Computed values

Formula	Case	Functional	Remark	Initial-state O 1s binding energy relative to the average for oxygen in the defect-free film [eV]	Change in the atom's initial-state O 1s binding energy on introducing the defect [eV]
amorphous InGaZnO4 of low density (5.53 g/cm³)	O atom (bonded to 1 Ga and 3 Zn; 3.52 Å from the defect) at interstitial H (charge +1; as a hydroxyl; nearest metals Zn at 2.5 Å, Ga at 2.5 Å, Zn at 2.5 Å, Ga at 2.7 Å and Zn at 3.0 Å)	r2SCAN	not checked against measurements; a learned potential made the glass; without the cell's charged background, about 0.2 eV higher per unit of positive charge; with the core hole its sign may differ	0.69	0.03